Calculated properties

CaLaMgGa in F$\bar{4}$3m was studied in r²SCAN, where its K$_0$ equals 40 GPa.
Within r²SCAN, GdNiSn in Pnma is found to have a K$_0$ of 92 GPa.
Within r²SCAN, La$_3$MgAg$_4$ in P4/mmm is found to have a K$_0$ of 54 GPa.
MnCrF$_5$ in C2/c was studied in r2SCAN+U, where its K$_0$ equals 87 GPa.
Within r2SCAN+U, LaNiF5 in C2/c is found to have a K$_0$ of 84 GPa.
Within r²SCAN, Ti$_8$Se$_3$ in C2/m is found to have a K$_0$ of 124 GPa.
Within r2SCAN+rVV10, BaSe$_3$ (barium triselenide) in P2$_1$2$_1$2 is found to have a K$_0$ of 31 GPa.
Y$_2$OI$_3$ in C2/m was studied in r2SCAN+rVV10, where its K$_0$ equals 19 GPa.
Within r2SCAN+rVV10, alpha-K$_2$Hg$_3$Ge$_2$S$_8$ is found to have a K$_0$ of 24 GPa.
Within r²SCAN, LaPt2GaSi in P4/nmm is found to have a K$_0$ of 142 GPa.
Ac2SiCl2 in P-3m1 was studied in r2SCAN+rVV10, where its K$_0$ equals 51 GPa.
Within r²SCAN, Ti$_4$Co$_2$Ni$_3$ in C2/m is found to have a K$_0$ of 160 GPa.
CaLa2B10O19 in C2 was studied in r²SCAN, where its K$_0$ equals 116 GPa.
Within r2SCAN+U+rVV10, Cs$_2$FeCl$_4$ in I4/mmm is found to have a K$_0$ of 23 GPa.
Within r²SCAN, Mg$_3$Pd$_4$Sb in R$\bar{3}$m is found to have a K$_0$ of 112 GPa.
BaAuF$_4$ in I4/mcm was studied in r²SCAN, where its K$_0$ equals 57 GPa.
Hf$_3$Pd$_{12}$In in P4/mmm was studied in r²SCAN, where its K$_0$ equals 184 GPa.
Within r²SCAN, LaRh$_3$Ge$_2$ in P6/mmm is found to have a K$_0$ of 164 GPa.
Within r²SCAN, Sc3Ag2Sn4 in C2/m is found to have a K$_0$ of 65 GPa.
Within r²SCAN, CaAl$_2$Si$_2$ in P$\bar{3}$m1 is found to have a K$_0$ of 67 GPa.
Within r²SCAN, Ca$_2$PdAuAs$_2$ in P$\bar{6}$m2 is found to have a K$_0$ of 72 GPa.
Within r2SCAN+rVV10, CH3O7PrS in P43 is found to have a K$_0$ of 46 GPa.
Within r²SCAN, Sc3NiZn in Cmcm is found to have a K$_0$ of 82 GPa.
Nb$_2$Co$_3$Ga$_2$ in R3m was studied in r²SCAN, where its K$_0$ equals 187 GPa.
Within r²SCAN, LiBi$_3$O$_4$Br$_2$ in Amm2 is found to have a K$_0$ of 48 GPa.
Within r²SCAN, Fe$_2$Pd$_3$Pt in Cmmm is found to have a K$_0$ of 193 GPa.
RhPO$_4$ (rhodium(III) phosphate) in Imma was studied in r²SCAN, where its K$_0$ equals 125 GPa.
SrCa2Zn4 in Immm was studied in r²SCAN, where its K$_0$ equals 35 GPa.
Ta$_2$Rh$_6$B in Fm$\bar{3}$m was studied in r²SCAN, where its K$_0$ equals 279 GPa.
Within r2SCAN+rVV10, Sc$_3$ZrSb$_4$ in Cmmm is found to have a K$_0$ of 79 GPa.
ScPd$_6$Zn$_5$ in Cmmm was studied in r²SCAN, where its K$_0$ equals 152 GPa.
ordered Hg$_{0.5}$Zn$_{0.5}$Se in Pmn2$_1$ was studied in r2SCAN+rVV10, where its K$_0$ equals 59 GPa.